First-principles data

Calculations on Sc$_{3}$As$_{2}$Se [C2/m] (Immm site ordering) with DFT (r2SCAN) yield a volume of 20.5 Å³ per atom.